Crystal  Symmetry  Functional  Result
monoclinic Rb2NaRhI4Br2  No. 12  GGA-PBEsol  average ε_∞ 4.036; static refractive index n(0) averaged over directions 2.009
rhombohedral InB5P6  No. 146  r²SCAN  volume per atom 14 Å³/atom